DFT results

Zr2Te [No. 12] by GGA-PBEsol => DOS near EF (about ±0.4 eV) 0.866 states/eV per atom
Pd4NiCuSn2 [No. 47], neutral tin on the palladium site (Sn(Pd)) (site 1 of 3), 32-site supercell by vdW-DF2 => DOS near EF (about ±0.4 eV) 0.487 states/eV per atom
trigonal barium silicide, tungsten replacing barium (W(Ba)), 1 in every 9 substituted by GGA-PBEsol => DOS near EF (about ±0.4 eV) 0.467 states/eV per atom
La2Zn5Sn [No. 11], neutral zinc on the tin site (Zn(Sn)), 32-site supercell by HSE06 => DOS near EF (about ±0.4 eV) 0.442 states/eV per atom
Ca6Pd5Ag [Cmmm] by optB88-vdW => DOS near EF (about ±0.4 eV) 0.343 states/eV per atom
RhCo5Ir3 [Imm2] by GGA-PBEsol (remark: doubtful) => DOS near EF (about ±0.4 eV) 1.457 states/eV per atom, degree of spin polarisation around EF -1.45 %, highest spin moment of any atom 0.950 μ_B, ΔH_mix relative to RhCo8 (I4/mmm) and RhIr8 (I4/mmm) 16.50 meV per atom
dicobalt germanide [No. 129] by HSE06 => DOS near EF (about ±0.4 eV) 0.307 states/eV per atom, degree of spin polarisation around EF 6.40 %, highest spin moment of any atom 1.924 μ_B
Sc4PdIn3 [No. 123] by MGGAC => DOS near EF (about ±0.4 eV) 0.673 states/eV per atom
Hf3Zr2N5 [I4/mmm], C substituting for N (next to 1 Hf and 5 Zr), 1 in 25 by GGA-PBEsol => DOS near EF (about ±0.4 eV) 0.317 states/eV per atom
Sn4GeSi9 [No. 8], neutral missing silicon atom (V(Si)) (site 8 of 9), 42-site supercell by WC (remark: doubtful: a label or description may not fit the structure that was computed) => DOS near EF (about ±0.4 eV) 0.176 states/eV per atom
Ba2Au3Zn4Sn [C222], neutral Zn-on-Au antisite (4-fold site), 30-atom cell by r2SCAN+SOC => DOS near EF (about ±0.4 eV) 0.449 states/eV per atom
ZrCo4Pd [F-43m], Pt substituting for Co, 1 in 16 by r2SCAN+rVV10 => DOS near EF (about ±0.4 eV) 0.887 states/eV per atom, degree of spin polarisation around EF -60.95 %, M_tot per cell 23.61 μ_B, highest spin moment of any atom 1.826 μ_B
B2 CoGa [No. 221] by GGA-PBEsol => DOS near EF (about ±0.4 eV) 0.619 states/eV per atom
Co3Si [No. 194] by AM05 (remark: doubtful: the cells may be in different spin or electronic states, so their differences needn't come from the stated change) => DOS near EF (about ±0.4 eV) 1.388 states/eV per atom
SrLa3Au4 [No. 123], neutral missing lanthanum atom (V(La)) (site 3 of 3), 32-site supercell by r2SCAN+SOC => DOS near EF (about ±0.4 eV) 0.734 states/eV per atom
TaNb2WCo8 [No. 156], vanadium replacing niobium (next to 12 Co, 1 Nb and 3 W), 1 in every 6 substituted by HISS => DOS near EF (about ±0.4 eV) 0.705 states/eV per atom
HfScNi2Al10 [No. 139] by r²SCAN => DOS near EF (about ±0.4 eV) 0.318 states/eV per atom
Ti6WIr5 [No. 65], neutral missing iridium atom (V(Ir)) (site 1 of 3), 36-site supercell by LDA => DOS near EF (about ±0.4 eV) 0.725 states/eV per atom
Fe3Co2Pt3Ni4 [No. 6] by optB86b-vdW => DOS near EF (about ±0.4 eV) 0.894 states/eV per atom, degree of spin polarisation around EF -44.70 %, highest spin moment of any atom 2.849 μ_B
chromium aluminium carbide MAX phase [No. 194] by HSE06 => DOS near EF (about ±0.4 eV) 0.362 states/eV per atom
Ca2Mg3ZnIn [No. 2] by OFR2 => DOS near EF (about ±0.4 eV) 0.520 states/eV per atom
Ca2TiRh4As3 [No. 115], lead replacing arsenic (Pb(As)) (4-fold site), 1 in every 9 substituted by HSEsol => DOS near EF (about ±0.4 eV) 0.434 states/eV per atom
Zr8Al2C3N3 [No. 164], neutral missing aluminum atom (V(Al)), 48-site supercell by r2SCAN+rVV10+SOC => DOS near EF (about ±0.4 eV) 0.331 states/eV per atom
ZrVCo4 [F-43m] by HSE12s (remark: doubtful: the cells may be in different spin or electronic states, so their differences needn't come from the stated change) => DOS near EF (about ±0.4 eV) 0.614 states/eV per atom, degree of spin polarisation around EF -23.91 %, highest spin moment of any atom 1.912 μ_B
TaNbC2 [No. 166], nitrogen replacing carbon (N(C)) (next to 6 Ta), 6.25% N doping by rev-vdW-DF2 => DOS near EF (about ±0.4 eV) 0.332 states/eV per atom
Ti3Ru [No. 123], hafnium replacing titanium (Hf(Ti)) (14-fold site), 1 in every 24 substituted by r²SCAN => DOS near EF (about ±0.4 eV) 1.086 states/eV per atom
Zr2GaSe3S [No. 12] by r²SCAN => DOS near EF (about ±0.4 eV) 0.327 states/eV per atom
YScZn6 [No. 123], neutral yttrium on the scandium site (Y(Sc)), 32-site supercell by HSE03 => DOS near EF (about ±0.4 eV) 0.260 states/eV per atom
La4PSe3 [No. 139] by r²SCAN => DOS near EF (about ±0.4 eV) 0.502 states/eV per atom, modulus of rigidity (Hill average) 40.21 GPa, modulus of elasticity (Hill average) 102.1 GPa, elastic modulus C11 179.6 GPa, elastic modulus C12 21.58 GPa, elastic modulus C13 21.87 GPa
La3Se2S [No. 164], iodine replacing sulfur (I(S)), 1 in every 4 substituted by GGA-PBEsol => DOS near EF (about ±0.4 eV) 0.589 states/eV per atom
L21 CrRu2Sn by GGA-PBEsol (remark: not the ground state) => DOS near EF (about ±0.4 eV) 0.571 states/eV per atom, degree of spin polarisation around EF 85.49 %, highest spin moment of any atom 2.265 μ_B, MAE (positive for easy axis) 0.000 meV per atom, volumetric magnetocrystalline anisotropy Kmc (positive for easy axis, negative for easy plane) 0.000 MJ/m³, M_orb for the most magnetic atomic species -0.002 μ_B
Hf3ZrIn3 [No. 176] by rev-vdW-DF2 => DOS near EF (about ±0.4 eV) 0.710 states/eV per atom